Simulation summary

V2RuSi in Ama2, no. 40, spin-orbit: if heavy by r2SCAN with the coupling to phonons → Sommerfeld coefficient γ (r2SCAN, SOC-corrected where applicable) 7.01 mJ/(mol K²)
Sc3H2S2 in R-3m, spin-orbit: if heavy by r2SCAN with the coupling to phonons → Sommerfeld coefficient γ (r2SCAN, SOC-corrected where applicable) 7.94 mJ/(mol K²)
NiGa2 in Fm-3m, no. 225, spin-orbit: if heavy by r2SCAN with the coupling to phonons → Sommerfeld coefficient γ (r2SCAN, SOC-corrected where applicable) 3.90 mJ/(mol K²)
Ti2CO in R-3m, no. 166, spin-orbit: if heavy by r2SCAN with the coupling to phonons → Sommerfeld coefficient γ (r2SCAN, SOC-corrected where applicable) 5.61 mJ/(mol K²)